Simulation summary

β-Si3N4 (0001) surface without adsorbates, surface N atom (bonded to 3 Si, and to B of the adsorbate; 0.1 Å below the adsorbate-free surface's top heavy atom) beside intact adsorbed BCl3, coverage 0.67 per nm² by r2SCAN+rVV10 (remark: the surface is metastable, as it has a lower form; at best metastable, as a reacted form is lower) -> bond length N-Si 1.84 Å, bond length N-B (to the adsorbate) 1.51 Å
silicon, C_Si–N_i complex, charge +1, Cs symmetry by RPBE at r2SCAN's lattice -> bond length N-Si (the shortest at the defect, 64-site cell, one k-point) 1.711 Å, bond length C-Si (the shortest at the defect, 64-site cell, one k-point) 1.880 Å